Computed values

When Sr4Be2Al6O3(BO3)8 [R32] is calculated with r2SCAN, the high-frequency dielectric constant is 2.32, the lowest optical phonon frequency ω_opt(Γ) is 24 cm^-1 and the highest phonon frequency at Γ with the non-analytical term correction is 1415 cm^-1.